DFT results

r²SCAN+rVV10 gives a (010) slab of Sc₂Al₃ intermetallic [Fdd2, #43] an E_vac − EF of 3.75 eV.
r²SCAN+rVV10 predicts that hexagonal close-packed osmium has a density ρ of 22.70 g/cc, a cohesion energy of 8.60 eV/atom and a total density of states (TDOS) at EF of 0.574 per eV per atom. In the lab, Os (P63/mmc) shows a density of 22.58 g/cm³ (hexagonal, 293 K) and a cohesive energy of 791 kJ/mol (sublimation enthalpy).
DD-r²SCANH with spin-orbit coupling predicts that cubic zinc(II) selenide has a computed bandgap energy of 2.59 eV. In the lab, ZnSe (F-43m) shows a band gap of 2.67 eV (zincblende).
r²SCAN+rVV10 gives Ca3AlAs3 [Pnma] a compression modulus of 52 GPa.
r2SCAN meta-GGA predicts that the cadmium beryllium oxide Cd₂BeO₃ [Cmc2₁, #36] has a net magnetization of 0.00 μB per atom.
r2SCAN meta-GGA gives Ca₆Ge₂O [P2₁/c, #14] a formation energy from the elements of -1.14 eV/atom.
r²SCAN+U gives the barium titanium oxide Ba₃Ti₃O₈ [P-1, #2] a maximum local magnetic moment of 0.64 μ_B, a spontaneous magnetization of 0.00 T and an energy of the lowest non-ferromagnetic order relative to the ferromagnetic state of -68 meV per magnetic atom.
r2SCAN meta-GGA predicts that the indium tin oxide In₁₅SnO₂₄ [R-3, #148] has a shear modulus G of 63 GPa and a Young's modulus of elasticity of 167 GPa.
r2SCAN meta-GGA gives Mg14ZnAl [P-6m2] an elongation ratio of the Wulff shape of 1, a flatness of the minimum-surface-energy crystal shape of 1.09, a mean surface energy of the equilibrium morphology of 0.68 J m⁻², a ΔEf (5 nm particle) of 0.128 eV/atom, a sphericity of the equilibrium crystal shape of 0.93 and an area fraction of {0001} facets in the Wulff shape of 22.5 %.
r2SCAN meta-GGA gives Ti6VO12 [R-3] a maximum local magnetic moment of 1.70 μ_B, a spontaneous magnetization of 0.31 T, a magnitude of the spin polarization at the Fermi level of 100 % and an energy of the lowest non-ferromagnetic order relative to the ferromagnetic state of 69 meV per magnetic atom.
HSE06, as a correction to r²SCAN gives a (01-12) slab of tricalcium aluminate (Ca₃Al₂O₆) [R-3, #148] (atoms: as cut) a HSE06 ionization potential of 5.47 eV and an EA (HSE06) of 0.55 eV.
r2SCAN meta-GGA predicts that the Br interstitial (Brᵢ) in palladium boride Pd₇B₃ [P6₃mc, #186] (remark: for that concentration alone, with the framework broken) has a binding energy of a single interstitial Br atom of -2.75 eV.